Computed values

DFT (r2SCAN) gives the intrinsic stacking fault on (111) in a random zinc-blende GaAs0.5P0.5 alloy (without segregation) (remark: this method missed its lab check) a SFE of 47.5 mJ/m².
HSE06 on r2SCAN geometries predicts that the (111) coherent twin boundary in germanium (No. 227) (hole concentration 10×10²⁰ cm⁻³) (remark: not checked against measurements; the cell has little or no gap) has a fault energy per unit area of 28.7 mJ/m².
DFT (r2SCAN) predicts that the inclusion of four cubically stacked layers on (0001) in Re (P63/mmc) (both faces together) (remark: not checked against measurements) has a fault energy per unit area of 475 mJ/m² and an unrelaxed fault energy of 485 mJ/m².
r2SCAN with an RPA correction predicts that the (111) ISF in aluminium phosphide (No. 216) has a fault energy per unit area of 26.9 mJ/m².